formula	space group	theory	result
MnRuIrGe	F-43m, No. 216	r2SCAN	density of states at the Fermi level with spin-orbit coupling 0.35 per eV per atom
Ni2InSi	P63/mmc, No. 194	r2SCAN	electron occupation of the 3d subshell per nickel atom 8.9; E_F-referenced center of mass of the occupied Ni 3d partial DOS -2.40 eV; electron occupation of the 5s subshell per indium atom 1.1; E_F-referenced center of mass of the occupied In 5s partial DOS -6.54 eV; electron occupation of the 5p subshell per indium atom 2.3; E_F-referenced center of mass of the occupied In 5p partial DOS -4.22 eV